First-principles data

Y2Mn2Cm2O5Te2F2 [C2, monoclinic]; r2SCAN; computed least direct gap: 1.43 eV
TiO2-OI [Pbca, orthorhombic]; HSE06; computed least direct gap: 3.62 eV [experiment: band gap 3.1 eV (brookite)]
Dy2 Ge1 O6 Pd1 [P2_1/m, monoclinic]; r2SCAN (remark: 4f levels left out); computed least direct gap: 2.34 eV
Ba3SbAs [Pnma]; r2SCAN+rVV10; computed least direct gap: 1.09 eV